Simulation summary

BaIn₂Te₄ in Cccm, No. 66 by DD-r2SCANH with spin-orbit coupling -> excess of the least direct gap over the band gap by DD-r2SCANH 0.31 eV
ZnIn2SnO6 in R3 by DD-r2SCANH with spin-orbit coupling -> excess of the least direct gap over the band gap by DD-r2SCANH 0.03 eV
AgReO4 in I41/a by DD-r2SCANH with spin-orbit coupling -> excess of the least direct gap over the band gap by DD-r2SCANH 0.14 eV
n = 2 Ruddlesden–Popper O₇Sr₃Ti₂ by DD-r2SCANH with spin-orbit coupling -> excess of the least direct gap over the band gap by DD-r2SCANH 0.26 eV
BeCaCd₂O₄ in I4̄2m, No. 121 by DD-r2SCANH with spin-orbit coupling -> excess of the least direct gap over the band gap by DD-r2SCANH 0.05 eV
2H-S₂Sn by DD-r2SCANH with spin-orbit coupling -> excess of the least direct gap over the band gap by DD-r2SCANH 0.45 eV
orthorhombic antiperovskite Ba₃GeO by DD-r2SCANH with spin-orbit coupling -> excess of the least direct gap over the band gap by DD-r2SCANH 0.00 eV